[HISS] V_Si near the interface of SiO2 on polar 4H-SiC surfaces (interface model 3), SiO2/4H-SiC(0001) (Si face) interface 1, site in the 4H-SiC 3.2 Å from the interface, 4 C neighbours (remark: one site in one model; the same calculation in HSE06 missed its lab check): Fermi level above the 4H-SiC VBM at which charge states -1 and -2 have equal formation energy = 2.47 eV, Fermi level above the 4H-SiC VBM at which charge states -2 and -3 have equal formation energy = 3.18 eV